Calculated properties

r2SCAN run on WMo2O8, sheet finished: work function = 5.80 eV
optB88-vdW run on TaMn (space group No. 221), (110)-oriented surface, t_film = 8.6 Å (remark: doubtful) finished: work function = 4.55 eV
r2SCAN run on CaIrGaAl (space group No. 160), (112̄0)-oriented surface, t_film = 4.3 Å finished: work function = 3.08 eV
r2SCAN run on Pt3Sn (space group P63/mmc), (0001) surface, 4.6 Å film finished: work function = 5.12 eV
HSE12+SOC run on ZrAg₄, (001)-oriented slab, thickness ≈ 14 Å, indexed as {110} in the underlying cubic cell, Au substituted for the outermost Ag finished: work function = 3.91 eV
PBEsol run on Au₃Ga₂Al, (001)-oriented slab, ~10 Å slab cut parallel to {001} of the tetragonal parent structure, with Pt occupying the outermost Au sites finished: work function = 4.70 eV
LDA run on Ni₆In₂C (space group No. 225), (111)-oriented surface, t_film = 13.0 Å finished: work function = 5.01 eV
PBEsol run on Ti₃Pt₂NiSi₃ (space group No. 156), (112̄0)-oriented surface, t_film = 6.1 Å finished: work function = 4.25 eV
HSE06 run on Pt₈Ag (space group No. 162), (101̄0)-oriented surface, t_film = 8.3 Å finished: work function = 5.36 eV
HSE06 run on Mg₂YNi, (001)-oriented slab, thickness: approx. 12 Å, indexing: ordered cell finished: work function = 3.18 eV
HSE06 run on CrMn₂Ga (space group No. 123), (110)-oriented surface, t_film = 4.0 Å finished: work function = 4.26 eV
r2SCAN run on ZrMoSi (space group No. 62), (100)-oriented surface, t_film = 10.4 Å finished: work function = 3.03 eV
r2SCAN+SOC run on MgLa₂N₂ (space group No. 139), (101)-oriented surface, t_film = 10.8 Å finished: work function = 2.42 eV
BLYP run on Sr₂Au (space group No. 58), (001)-oriented surface, t_film = 9.0 Å finished: work function = 2.43 eV
HSEsol run on AuCu₂Zn (space group No. 119), (100)-oriented surface, t_film = 7.5 Å finished: work function = 4.50 eV
PBEsol run on FeB-type ZrGe, (110)-oriented surface, t_film = 3.4 Å finished: work function = 3.77 eV